{"formula": "Sc5Pd3", "sg": "P63/mcm", "xc": "DFT (r2SCAN)", "mass density [g/cm^3]": 5.75, "formation energy ΔEcp relative to the most competing phases [meV atom⁻¹]": 35, "E_coh per atom [eV/atom]": 4.74, "Fermi-level density of states [per eV per atom]": 0.86}